At the HSE06 level, a H interstitial complexed with a Pt substitutional in diamond cubic Si (charge 0, spin 1/2, about Cs symmetry, nucleus: Si with 4 Si at 2.35 to 2.36 Å, 3.95 Å from the atom with the most spin, mean of 2 alike) (remark: the isotropic part lacks core polarization) shows a ²⁹Si principal hyperfine coupling constant (smallest in magnitude) of -12.8 MHz, an intermediate-magnitude principal value of the ²⁹Si hyperfine tensor of -12.9 MHz and a largest-magnitude principal component of A(²⁹Si) of -21.9 MHz.